We ran r²SCAN+rVV10 on r²SCAN geometries on one impact of a neutral 5 eV H atom on bare monoclinic HfO2(-111) (incident along the normal, aimed at a point 0.1 Å from the highest Hf atom, on a line that passes 1.69 Å from O at the top and 0.10 Å from Hf 0.9 Å below the top, slab at 0 K, at the moment of the greatest force on the projectile) (remark: not checked against measurements; one trajectory, not a mean) and found that its potential energy referenced to the undisturbed surface and a distant projectile is 4.88 eV.

When one impact of a neutral 25 eV Ar atom on rearranged NH2/NH-functionalized a-Si3N4 surface (incident along the normal, on a line that passes 1.32 Å from N 3.1 Å below the top and 1.86 Å from N 2.8 Å below the top, slab at 0 K, at the moment of the greatest force on the projectile) is calculated with RPBE on r²SCAN geometries (remark: not checked against measurements; one trajectory, not a mean; a learned potential made the glass), the potential energy referenced to the undisturbed surface and a distant projectile is 14.51 eV.